First-principles data

We ran SevenNet-l3i5 (machine-learned potential) on CsVSb (#129) and found that its minimum optical phonon frequency ω_min at the Γ point (imaginary modes negative) is 32.95 1/cm.
When CuAuBiSn2 (#156) is calculated with hybrid DFT (HSE06), the minimum optical phonon frequency ω_min at the Γ point (imaginary modes negative) is 47.68 1/cm.
We ran SevenNet-l3i5 (machine-learned potential) on Fe3Pt8 (#12) and found that its minimum optical phonon frequency ω_min at the Γ point (imaginary modes negative) is 32.68 1/cm.
When Ag2FeCuP2O8 (#81) is calculated with DFT (r2SCAN), the minimum optical phonon frequency ω_min at the Γ point (imaginary modes negative) is 52.50 1/cm.
We ran PET-OMAD-S (machine-learned potential) on gallium antimonide (GaSb) (biaxially strained by -2.4% in the (001) plane) and found that its minimum optical phonon frequency ω_min at the Γ point (imaginary modes negative) is 220.0 1/cm.
When Ge3STe2 (#8) is calculated with optB88-vdW, the minimum optical phonon frequency ω_min at the Γ point (imaginary modes negative) is 51.11 1/cm.
We ran DFT (PBEsol) on LuAlSi2 (#164) and found that its minimum optical phonon frequency ω_min at the Γ point (imaginary modes negative) is 72.62 1/cm.
When TaNbAs2 (#44) (biaxially strained by -2.4% in the (001) plane) is calculated with DFT (PBEsol), the minimum optical phonon frequency ω_min at the Γ point (imaginary modes negative) is 135.8 1/cm.
We ran MACE-MPA-0 (machine-learned potential) on Mg2Zn3S3Te2 (#160) and found that its minimum optical phonon frequency ω_min at the Γ point (imaginary modes negative) is 28.49 1/cm.
We ran r²SCAN+D3(BJ) on xenon tetrafluoride (XeF4) (#87) and found that its minimum optical phonon frequency ω_min at the Γ point (imaginary modes negative) is 131.0 1/cm.
When Pd3Sb2Sn3 (#166) is calculated with PET-OMAD-S (machine-learned potential), the minimum optical phonon frequency ω_min at the Γ point (imaginary modes negative) is -81.39 1/cm.
We ran MACE-MPA-0 (machine-learned potential) on W3Co3Pt2 (#25) and found that its minimum optical phonon frequency ω_min at the Γ point (imaginary modes negative) is 19.36 1/cm.
We ran PET-MAD-S 1.6 (machine-learned potential) on InGa6As5P2 (#44) and found that its minimum optical phonon frequency ω_min at the Γ point (imaginary modes negative) is 45.62 1/cm.
We ran PET-OMat-S (machine-learned potential) on Cd4Te3S (#221) and found that its minimum optical phonon frequency ω_min at the Γ point (imaginary modes negative) is -85.01 1/cm.
When LiNbRuGe (#216) is calculated with DFT (r2SCAN), the minimum optical phonon frequency ω_min at the Γ point (imaginary modes negative) is 192.5 1/cm.
When RuIrCuZn (#216) is calculated with PET-OMat-S (machine-learned potential), the minimum optical phonon frequency ω_min at the Γ point (imaginary modes negative) is 117.6 1/cm.
When Al2GaPAs2 (Imm2) is calculated with MACE-MPA-0 (machine-learned potential), the minimum optical phonon frequency ω_min at the Γ point (imaginary modes negative) is 102.0 1/cm.
We ran DFT (r2SCAN) on ZrGa12 (#225) and found that its minimum optical phonon frequency ω_min at the Γ point (imaginary modes negative) is -87.79 1/cm.
We ran DFT (PBEsol) on TiCoAgAl (I-4m2) and found that its minimum optical phonon frequency ω_min at the Γ point (imaginary modes negative) is 114.2 1/cm.
We ran DFT (PBEsol) on YRh2GaSi (#129) and found that its minimum optical phonon frequency ω_min at the Γ point (imaginary modes negative) is 70.45 1/cm.
We ran MACE-MPA-0 (machine-learned potential) on Y8Te3Se (#38) and found that its minimum optical phonon frequency ω_min at the Γ point (imaginary modes negative) is -32.55 1/cm.
We ran DFT (PBEsol) on CsAg2Br3 (#63) and found that its minimum optical phonon frequency ω_min at the Γ point (imaginary modes negative) is 13.33 1/cm, its mean electronic dielectric constant ε_∞ is 3.721 and its orientationally averaged refractive index in the long-wavelength limit is 1.929.
When In2GaAlSb4 (#160) is calculated with PET-OMAD-S+D3(BJ) (machine-learned potential), the minimum optical phonon frequency ω_min at the Γ point (imaginary modes negative) is 27.71 1/cm.
We ran DFT (PBEsol) on Pt5Sn2 (P4/mmm) and found that its minimum optical phonon frequency ω_min at the Γ point (imaginary modes negative) is 69.52 1/cm.